First-principles data

According to HSE06, BeHgZnTe3 (Imm2, No. 44) has a calculated minimum direct band gap of 1.633 eV.